First-principles data

SiGe3O8 [P-4] | MACE-MPA-0 (machine-learned potential) (remark: without LO-TO splitting) | highest Γ-point phonon frequency: 987 cm^-1
Mg4SeTe3 [R3m], -0.8% (0001) biaxial strain | r2SCAN (remark: without LO-TO splitting) | highest Γ-point phonon frequency: 311 cm^-1
Ta3Mg [P4/mmm], at the lattice parameters of Ta3In | GAM (remark: without LO-TO splitting) | highest Γ-point phonon frequency: 310 cm^-1
Ni7PdSi4 [I-42m] | PBEsol (remark: without LO-TO splitting) | highest Γ-point phonon frequency: 428 cm^-1
VMnAl [I4mm] | HSE06 (remark: without LO-TO splitting) | highest Γ-point phonon frequency: 438 cm^-1
In2Ga4AsP3Sb2 [C2] | PBEsol (remark: without LO-TO splitting) | highest Γ-point phonon frequency: 326 cm^-1
TiRh5 [Cmmm] | HSE06 (remark: without LO-TO splitting) | highest Γ-point phonon frequency: 270 cm^-1
Pd2Ag2Al [I4/mmm], +3% shear deformation between [100] and [001] | EAM (force field) (remark: without LO-TO splitting) | highest Γ-point phonon frequency: 285 cm^-1